Computed values

When B interstitial at the (114)[1-10] symmetric tilt GB in C11b MoSi2 (Γ = 1/0.81 atoms/nm²) is calculated with r2SCAN (remark: not checked against measurements), the segregation energy for the energetically preferred site, interstitial solute in bulk MoSi2 as reference (negative = stable segregation) is -1.75 eV. When interstitial C at the coincidence interface of tetragonal MoSi2(110) with TiN(001) (one impurity atom per 1.06 nm², near-coincidence match of 6:12 surface cells, in-plane rotation 1.7°, misfit accommodated by straining TiN 2.7% and -3.8%) is calculated with PBEsol (remark: not checked against measurements; an idealized interface, with no sites tried inside the TiN), the segregation energy for the energetically preferred site, interstitial solute in bulk MoSi2 as reference (negative = stable segregation) is -3.20 eV.